Ti3RePt2 (space group P4/mmm) was studied in PET-OMat-S (machine-learned potential), where its volume equals 16 Å³/atom.

RuNiP (space group P-62m) was studied in GGA-PBEsol, where its volume equals 11 Å³/atom.

Mg5ZnO6 (space group P-4m2) (at p = 6 GPa) was studied in optPBE-vdW, where its volume equals 14 Å³/atom.

Ba2CoGa (space group R3m) was studied in GGA-PBEsol, where its volume equals 33 Å³/atom.

Sb4S5 (space group P21) was studied in rVV10, where its volume equals 29 Å³/atom.

Within r²SCAN, LiSi2Sb3 (space group Imm2) is found to have a volume of 28 Å³/atom.

Within WC, Cu2GaGe3 (space group P-4m2) is found to have a volume of 17 Å³/atom.

YPt2Cu (space group P4/mmm) was studied in PET-OMat-S (machine-learned potential), where its volume equals 17 Å³/atom.